crystal, space group, case, theory, volume [Å³/atom]
Ti3Ni3GeSi2, Imm2, -, GGA-PBEsol, 14
Ba2IrPtO6, Fm-3m, -, GGA-PBEsol, 13
Ba2Ir3O8, C2/m, -, MACE-MPA-0 (machine-learned potential), 16
Ni3Al5, C2/m, under biaxial strain of -3% in the (001) plane, EAM (force field), 12